First-principles data

Pt<sub>3</sub>Zr<sub>5</sub> [P6<sub>3</sub>/mcm], (0001) slab, terminated by half a layer of Zr over Zr<sub>3</sub>Pt<sub>3</sub> by r²SCAN => perpendicular relaxation of the outermost zirconium atoms away from the slab's central plane -0.01 Å
BaO<sub>6</sub>W<sub>2</sub> [C2/m], (001) slab, terminated by half a layer of Ba over 3 O by r2SCAN+U => perpendicular relaxation of the outermost barium atoms away from the slab's central plane -0.45 Å
Mg<sub>4</sub>N<sub>12</sub>OP<sub>6</sub> [I-43m], (110) slab, terminated by half a layer of P over 2 N by r²SCAN => perpendicular relaxation of the outermost phosphorus atoms away from the slab's central plane -0.43 Å
N<sub>2</sub>Pr<sub>4</sub>Te<sub>3</sub> [Pnma], (101) slab, terminated by 2 Te over Te by r2SCAN+rVV10 => perpendicular relaxation of the outermost tellurium atoms away from the slab's central plane -0.21 Å